[r2SCAN] silicon (Si) [Fd-3m, No. 227], ordered alloy with As on 1 of 8 Si sites, neutral Si7As supercell, space group P-43m, (111)[11-2] shear, all other stress components relaxed: min. Si-Si distance at max. stress (neighbors defined at zero strain) = 2.33 Å, largest separation of initially neighboring silicon atoms at the highest stress reached = 2.46 Å, shortest Si–As bond length at peak stress among bonds present in the unstrained crystal = 2.41 Å, largest separation of initially neighbouring silicon and arsenic atoms at the highest stress reached = 2.53 Å
[r2SCAN] twin boundary on (031) in C54 TiSi2, a-axis shortest, c-axis longest: minimum Si–Si separation = 2.49 Å, minimum Si-Ti distance = 2.53 Å, minimum Ti–Ti separation = 2.79 Å
[r2SCAN] (314) twin boundary in WSi2 with the C11b structure: minimum Si–Si separation = 2.26 Å, minimum Si-W distance = 2.45 Å, minimum W–W separation = 2.96 Å